{"compound": "Ni(Me-amd)2 adsorbed on Ni/Si-terminated NiSi(111) precovered with 5.2 Cl per nm²", "system": "1.54 nm² cell, Me-amd: N,N'-dimethylacetamidinate", "method": "rev-vdW-DF2", "remark": "the layer rearranges into a higher form than its reference, and a lower one may exist; the search may have missed a lower arrangement of the layer", "shortest Ni–Si bond length between adsorbate and surface [angstrom]": 2.14, "shortest bond from adsorbate Ni to surface Ni [angstrom]": 2.56, "shortest N–Si bond length between adsorbate and surface [angstrom]": 1.84, "shortest N–Ni bond length between adsorbate and surface [angstrom]": 2.00, "longest nickel-nitrogen bond length in the adsorbate [angstrom]": 2.19, "longest carbon-nitrogen bond length in the adsorbate [angstrom]": 1.47}